Computed values

LaNi$_4$Cd (F$\bar{4}$3m) by DFT (r2SCAN) -> largest atomic moment 0.26 μB, magnetisation 0.10 T, size of the spin polarisation at Fermi level 53 %, lead of parallel spins over the best other order 6 meV per magnetic atom
CrTi$_{23}$O$_{48}$ (P1) by r²SCAN+U (remark: the magnetic order is undecided) -> largest atomic moment 1.65 μB, magnetisation 0.03 T, lead of parallel spins over the best other order 0.0 meV per magnetic atom
BiRu$_3$O$_9$ (R$\bar{3}$) by HSE06+D3 -> largest atomic moment 1.49 μB, magnetisation 0.00 T, lead of parallel spins over the best other order -194 meV per magnetic atom
MgFe$_5$V$_6$O$_{24}$ (P1) by r²SCAN+U (remark: the magnetic order is undecided) -> largest atomic moment 3.99 μB, magnetisation 0.10 T, lead of parallel spins over the best other order -5 meV per magnetic atom
Mg2CrVN4 (P2/m) by DFT (r2SCAN) -> largest atomic moment 2.10 μB, magnetisation 0.00 T, size of the spin polarisation at Fermi level 0.00 %, lead of parallel spins over the best other order -63 meV per magnetic atom
Mn$_3$Fe$_2$Ge$_3$ (P6$_3$/mcm) by DFT (r2SCAN) -> largest atomic moment 3.45 μB, magnetisation 1.55 T, size of the spin polarisation at Fermi level 34 %, lead of parallel spins over the best other order 34 meV per magnetic atom
Ba$_8$CaAg$_3$Bi$_4$O$_{24}$ (Pm$\bar{3}$m) by r²SCAN+rVV10 -> largest atomic moment 0.36 μB, magnetisation 0.03 T, size of the spin polarisation at Fermi level 17 %, lead of parallel spins over the best other order 6 meV per magnetic atom
VSb2I2 (R-3m) by r²SCAN+rVV10 -> largest atomic moment 2.64 μB, magnetisation 0.00 T, lead of parallel spins over the best other order -6 meV per magnetic atom
PaSiSe (Pnma) by DFT (r2SCAN) -> largest atomic moment 0.67 μB, magnetisation 0.00 T, lead of parallel spins over the best other order -16 meV per magnetic atom
Ba$_7$Cu$_4$Ir$_4$SbO$_{24}$ (P1) by r²SCAN+U (remark: the magnetic order is undecided) -> largest atomic moment 1.07 μB, magnetisation 0.00 T, lead of parallel spins over the best other order -12 meV per magnetic atom
Li$_4$Mg$_2$Mn$_2$Sc$_3$AlO$_{12}$ (C2) by r²SCAN+U -> largest atomic moment 4.21 μB, lead of parallel spins over the best other order -1 meV per magnetic atom
Cd31CmAsTe23S8 (Cm) by r²SCAN+rVV10 (remark: the magnetic order is undecided) -> largest atomic moment 6.71 μB, magnetisation 0.04 T, lead of parallel spins over the best other order 0.0 meV per magnetic atom
Co$_3$NiAs$_{12}$ (R$\bar{3}$) by DFT (r2SCAN) (remark: the magnetic order is undecided) -> largest atomic moment 0.20 μB, magnetisation 0.03 T, size of the spin polarisation at Fermi level 21 %, lead of parallel spins over the best other order 2 meV per magnetic atom
AgIrO3 (Pn-3) by DFT (r2SCAN) -> largest atomic moment 0.40 μB, magnetisation 0.04 T, size of the spin polarisation at Fermi level 22 %, lead of parallel spins over the best other order -14 meV per magnetic atom
Gd2YHO3ClF (P-3m1) by r²SCAN+rVV10 -> largest atomic moment 6.85 μB, magnetisation 0.00 T, lead of parallel spins over the best other order -4 meV per magnetic atom
LiTi$_2$CO$_2$ (P6$_3$/mmc) by DFT (r2SCAN) -> largest atomic moment 0.07 μB, magnetisation 0.04 T, size of the spin polarisation at Fermi level 17 %